Simulation summary

C5H5ON3 (P-1) by r2SCAN+rVV10 => avg. Bader vol. (C) 8.4 Å3, avg. Bader vol. (H) 4.6 Å3, avg. Bader vol. (O) 16.8 Å3, avg. Bader vol. (N) 15.3 Å3
ZnLa2Se (#63) by r2SCAN+rVV10 => avg. Bader vol. (La) 25.9 Å3, avg. Bader vol. (Zn) 28.5 Å3, avg. Bader vol. (Se) 32.6 Å3